| compound | symmetry | case | theory | remark | solution energy E_sol at solute saturation [eV] | solute relaxation volume [Å³ per solute atom] |
|---|---|---|---|---|---|---|
| D024 TiPd3 | P63/mmc | dilute Ge solute | r²SCAN | it replaces Ti | 0.36 | 0.0 |
| Mo2C | Pbcn | dilute Si solute | r²SCAN | it replaces Mo | 2.95 | -3.1 |
| YZnSn2 | P4/nmm | dilute Cu solute | r²SCAN | it replaces Zn | 0.01 | -2.4 |
| Hf3Si2 | P4/mbm | dilute C solute on Si's site | r²SCAN | - | 2.75 | -9.6 |
| tetragonal As1 Nb1 | I4_1md, no. 109 | dilute Ti dopant | r²SCAN | it replaces Nb | 0.29 | -0.9 |
| B2 MnNi | Pm-3m, no. 221 | dilute Sn dopant | r²SCAN | it replaces Mn | 0.54 | 5.8 |
| hexagonal C2 Ga1 Zr3 | P6_3/mmc, no. 194 | dilute substitutional O impurity at the C site (OC) | r²SCAN | - | 0.59 | -3.8 |
| B27-TiB | - | dilute Cu dopant | r²SCAN | it replaces B | 1.87 | 8.8 |